Ti2Pt2Se7Te (Pm), Mo substituting for Pt (next to 5 Se and 1 Te), 1 in 4; r2SCAN+rVV10; substitution energy E_sub 0.54 eV
In7P3As3Sb (Imm2), S substituting for P (site 2 of 3), 1 in 6; PBEsol; substitution energy E_sub -0.06 eV
Y2CdGe2 (#127), mercury-on-cadmium substitution, on 1 of 6 sublattice sites; SevenNet-l3i5 (machine-learned potential); substitution energy E_sub 0.23 eV
kesterite Cu2ZnSnSe4 (I-4), Nb substituting for Cu (site 1 of 2), 1 in 10; HSE06 (remark: doubtful: it includes the strain energy of another functional's geometry); substitution energy E_sub 1.94 eV
MgCd2Se3 (#8), arsenic-on-selenium substitution (site 2 of 6), on 1 of 12 sublattice sites; MACE-MPA-0 (machine-learned potential); substitution energy E_sub 1.44 eV
Ti4O5 (#87), indium-on-titanium substitution, on 1 of 16 sublattice sites; HSE06; substitution energy E_sub 4.48 eV
Ti4C2SbP (P-6m2), Ge substituting for Sb, 1 in 4; vdW-DF3-opt1 (remark: doubtful: it includes the strain energy of another functional's geometry); substitution energy E_sub -0.64 eV
ordered Ta0.375Nb0.625P (#38), titanium-on-niobium substitution (site 3 of 4), on 1 of 10 sublattice sites; PET-MAD-S 1.6+D3(BJ) (machine-learned potential); substitution energy E_sub -0.50 eV
Ce3AlC (#166), gallium-on-aluminum substitution, on 1 of 7 sublattice sites; r2SCAN (remark: doubtful: it includes the strain energy of another functional's geometry); substitution energy E_sub -0.37 eV
Sn2S3Te (P1), As substituting for Te (site 1 of 2), 1 in 4; LDA (remark: doubtful: it includes the strain energy of another functional's geometry); substitution energy E_sub 0.66 eV
La4AgGa (#124), calcium-on-lanthanum substitution, on 1 of 16 sublattice sites; PBEsol; substitution energy E_sub 0.20 eV
Bi2CuO4 (#139), indium-on-copper substitution, on 1 of 5 sublattice sites; PBEsol; substitution energy E_sub -1.04 eV